Computed values

(ethylcyclopentadienyl)(pyrrolyl)ruthenium adsorbed on a full inhibitor layer of acetylacetone (enol) (bound by Hacac → C5H7O2* + ½ H2; 3.4 per nm²), less one molecule per cell, on TiN(100) (clean surface) (surface cell area 1.78 nm²) was studied in r2SCAN+rVV10, where its minimum N(molecule)–H(inhibitor) distance equals 2.48 Å, its z-position of the precursor Ru relative to the top heavy atom of the undisturbed layer equals 3.0 Å and its net Bader charge of the adsorbed molecule equals 0.00 e.